Calculated properties

- amorphous In-Zn oxide (In:Zn = 1:2), O atom (bonded to 1 In and 3 Zn; 3.68 Å from the defect) at interstitial H (charge -1; as a hydroxyl; nearest metals Zn at 2.2 Å, Zn at 2.4 Å, Zn at 2.5 Å, In at 2.7 Å and In at 2.7 Å): HSE06 on r2SCAN geometries (remark: such values missed their lab check; a learned potential made the glass; metals trap two of the electrons, and in HSE06 such forms are almost never as stable as charge +1; includes a lasting rearrangement of the glass) quadrupole coupling C_Q of ¹⁷O -3.67 MHz
- the aqueous cleavage of the Si-O bond of Si(OSiH3)F2-OSiH3 (a cluster model of SiO2) by F⁻, 6 further explicit waters, etchant at 1 mol/L, associative path: PBE0-D3(BJ)/SMD//B3LYP-D4 (remark: this method missed its lab check; in ωB97M-V/SMD it lies below a neighboring minimum, so is no barrier from that side) Gibbs energy of the first transition state relative to the separated reactants (Si-F forms, 25 °C) 20.5 kJ/mol
- pre-reactive complex for gas-phase ligand exchange between RuHCl(CO)3 and BH3 to form RuH2(CO)3 and BH2Cl, singlet spin state: ωB97X-D3(BJ) B-Cl distance (bond that the reaction forms) 4.05 Å, B-Cl Mayer bond order (bond that the reaction forms) 0.00
- reaction cyclo[CH2CHCHCHCHCH]* → C6H6* + H* on Si/Ti-terminated Ti5Si3(0001): optB88-vdW//rev-vdW-DF2 (remark: the same calculation in rev-vdW-DF2 missed its lab check; the program warned about an electronic state) activation barrier from the adsorbed reactant 0.61 eV
- reaction TiCpCl3* → TiCl3* + (Cp)* on Al-terminated γ-TiAl(110) precovered with 3.7 CH3CH(CH2)CH3 per nm², cell cross-section 1.37 nm^2: harmonic transition-state theory on RPBE//rev-vdW-DF2 (remark: the surface itself rearranges; the layer rearranges into a higher form than its reference, and a lower one may exist; may include a further rebuilding of the surface; no saddle, and the path may rise further; may be too fast, as any rise to the separated fragments isn't counted) log10 of the reaction probability per collision from the gas (300 °C, if the layer doesn't block it) -40.8
- hydroxylated α-Al2O3(0001) (15.3 bridging OH/nm²), surface O atom (bonded to H and 2 Al, and to Al of the adsorbate; donating 2 H bonds to O; level with the adsorbate-free surface's top heavy atom; one of 2 alike) beside the adsorbed product of the step O-AlMe2* → O-Al(CH2)* + CH4 (earlier: AlMe3 monomer binds at O-H and loses Me as CH4), adsorption density 0.73 nm⁻²: HSE06 ΔSCF on r2SCAN+rVV10 geometries (remark: its lab check passed, but had no case like this; the product may have lower forms) core-level O 1s binding energy (from the vacuum level of the adsorbate-free surface, calibrated to one measured line) 535.98 eV, core-level O 1s binding-energy shift (relative to the substrate's own line) 1.83 eV
- thermal atomic layer deposition of nickel on Ni(111) from Ni(dmap)2 and (CH3)2NNH2, dosed in that order, doses: 10 Pa for 2 s then 100 Pa for 10 s, with 5 s purges, dmap: 1-dimethylamino-2-propoxide: a mean-field microkinetic model on optB88-vdW//rev-vdW-DF2 (worse than guessing on published processes) (remark: this model missed its lab check; the model has no sink for the precursor's carbon, so any that stays limits growth; unlimited, CVD-like growth from an endless supply of gas, with solid C favoured) net Ni growth per cycle (400 °C) 43 atoms/nm²
- a-Ga-Zn-O (cation ratio Ga:Zn = 5:1), Zn atom (bonded to 4 O; 3.53 Å from the defect) at an O vacancy (charge 0; the missing O was bonded to 3 Ga; nearest metals Ga at 1.6 Å, Ga at 1.7 Å, Ga at 2.3 Å, Ga at 3.2 Å and Ga at 3.3 Å): HSE06 on r2SCAN geometries (remark: such values missed their lab check; a learned potential made the glass; includes a lasting rearrangement of the glass) quadrupole coupling C_Q of ⁶⁷Zn -25.0 MHz
- monoclinic ZrO2 (P21/c), Mg on Zr's site next to interstitial H, charge 0, spin 1/2, about C1 symmetry, nucleus: H with 1 O at 0.99 Å, 1 Mg at 2.12 Å and 1 Zr at 2.50 Å, part of the defect, 2.94 Å from the atom with the most spin: PBEsol on HSE06 geometries (remark: this charge is never the stable one) isotropic ¹H hyperfine coupling a -0.73 MHz, axial ¹H hyperfine coupling b (A∥ = a + 2b) 1.89 MHz, net spin on the atom (in its Voronoi cell) 0.000 electrons
- elementary step MoCl5* → MoCl4* + Cl* on the Si termination of Mo3Si(110) at 17.7 nm⁻² Mo precoverage, cell cross-section 1.35 nm^2: harmonic transition-state theory on optB88-vdW//rev-vdW-DF2 (remark: the same calculation in rev-vdW-DF2 missed its lab check on clean surfaces' barriers; an adsorbed state may be short-lived; it may split as it lands; may be too fast, as any rise to the separated fragments isn't counted; a reactant or product has no intact minimum; further bonds break past the saddle) log10 of the forward rate constant in s⁻¹ (200 °C) 12.2, log10 of the forward rate constant in s⁻¹ (300 °C) 12.3, log10 of the forward rate constant in s⁻¹ (400 °C) 12.4
- gas-phase reaction MoH2Cp2 + cyclo[CH2SiH2CH2SiH2] → MoH(CH2SiH2CH2SiH3)Cp2, second reactant: a molecular model of a carbosilane ring of two Si; surface modeled: a low-k organosilicate: PW6B95-D3(BJ)//ωB97X-D3(BJ) (remark: not checked against measurements) activation enthalpy at 298 K (from separated reactants, singlet path) 227.2 kJ/mol
- Sn_6 on single-layer MoTe2, no reaction with the surface: HSE06+D3(BJ)//r2SCAN+rVV10 (remark: the same calculation in r2SCAN+rVV10 missed its lab check; the program warned about an electronic state; the flat form isn't level) energy of the heaped or upright form less the flat-lying form -0.71 eV
- hydroxylated m-HfO2(001) (7.6 μ-OH per nm²), band of the bend of OH bonded to two Hf (the 3rd highest in wavenumber of 4 such; 3 modes per cell) at the reacting site after the step O-H* + MoO2Cl2 → O-MoO2Cl* + HCl, supercell cross-section 1.1 nm²: PBEsol (remark: such values missed their lab check in r2SCAN+rVV10; the product may have lower forms) harmonic wavenumber (intensity-weighted mean) 786 cm-1
- a-In-Ga-O (cation ratio In:Ga = 2:1), H atom (of a hydroxyl; nearest O at 0.971 and 2.48 Å; its O has Ga at 2.04 Å (which has 6 O), In at 2.32 Å (5 O), In at 2.39 Å (6 O)) at interstitial H (charge +1; as a hydroxyl; nearest metals Ga at 2.4 Å, In at 2.6 Å, Ga at 2.9 Å, In at 2.9 Å and In at 3.1 Å): LAK on r2SCAN geometries (remark: such values missed their lab check, which had only other elements; a learned potential made the glass) quadrupole coupling C_Q of ²H 0.286 MHz, field-gradient asymmetry η 0.04
- reaction Ru(tmm)(CO)3* → Ru(CO)3* + tmm* on Al-terminated RuAl(100) precovered with 6.2 CH3 per nm², 1.61 nm² cell, tmm: trimethylenemethane: harmonic transition-state theory on RPBE//rev-vdW-DF2 (remark: a lower path may have been missed; DFT didn't follow the whole path; the saddle is mainly another motion than the bond's breaking; may be too fast, as any rise to the separated fragments isn't counted) log10 of the reaction probability per collision from the gas (300 °C, if the layer doesn't block it) -40.0
- rutile SnO2, iridium atom occupying a tin lattice site, charge +1, spin 1, about D2h symmetry, nucleus: Ir with 6 O at 1.94 to 1.97 Å, part of the defect and with the most spin: PBEsol on HSE06 geometries (remark: transition-metal guests' couplings missed their lab check; much of the isotropic part may be the PAW potential's error; the PAW potential made test molecules' isotropic parts too large; the orbital term is left out, and may be large; the isotropic part lacks core polarization) isotropic ¹⁹³Ir hyperfine coupling a -50.6 MHz